Q: What does DFT (PBEsol) give for PtBaTe (P6̄m2, #187)?
A: The volume is 28.1 Å³/atom.

Task: estimate the DSH result for AlGaBP₃ (P3m1, #156) (biaxially strained by +1.5% in the (0001) plane).
Answer: calculated smallest direct gap 1.745 eV

Q: What does LAK give for AlB4N5 (R3m)?
A: The hole mass (harmonic mean over directions) is 0.925 m_e.

Task: estimate the SevenNet-l3i5 (machine-learned potential) result for HgPdTi₄ (P4/mmm, #123).
Answer: energy of formation -0.32 eV/atom

Task: estimate the DFT (r2SCAN) result for Sr2CuRuFe2Si4 (C222).
Answer: energy of formation -0.39 eV/atom

Q: What does r²SCAN+D3(BJ) give for SiSSe (C2/m, #12) (biaxially strained by -4.5% in the (001) plane)?
A: The volume is 24.1 Å³/atom.

Task: estimate the AM05 result for Nb₂Ti (I4/mmm, #139).
Answer: density of states within about 0.4 eV of the Fermi level 1.608 states/eV per atom

Task: estimate the DFT (PBEsol) result for Y3C (Immm).
Answer: lattice constant a 3.547 Å, lattice constant b 4.963 Å, lattice constant c 11.20 Å, density 4.695 g/cm³ and mean distance to the nearest neighbour 2.452 Å